First-principles data

F6 Mg1 Rb2 Zn1 in Fm-3m, #225 / r²SCAN / formation energy -3.18 eV/atom